Computed values

Calculations on SrSnSe2 (C2/c) with r2SCAN+rVV10 yield a volume of 29.7 Å³/atom.
Calculations on ScAl3N4 (Pmn21) with DFT (PBEsol) yield a volume of 11.3 Å³/atom.